| Formula | Method | Stretched C-H bond length in the TS geometry (bond breaking) [Å] | Magnitude of the TS imaginary frequency with the slab atoms held fixed [cm⁻¹] | Transition-state net Bader charge of the adsorbate [e] | E_ZPE(TS) − E_ZPE(IS) [eV] |
|---|---|---|---|---|---|
| dissociation of adsorbed CH2OH into adsorbed CHOH and H on Ru(10-15) | rev-vdW-DF2 | 1.61 | 719 | -0.25 | -0.16 |